Simulation summary

(010) Hf2ZrIn3 surface [Cmmm, #65], 19.7 Å film by hybrid DFT (HSE06) -> theoretical band gap Eg 0.00 eV
Nb2Co3Cu [Ama2, #40] by HSE12s -> theoretical band gap Eg 0.00 eV
MnAl5 [P-62m] by HSE12s -> theoretical band gap Eg 0.00 eV
LaScCu4 [P6/mmm, #191] by HISS -> theoretical band gap Eg 0.00 eV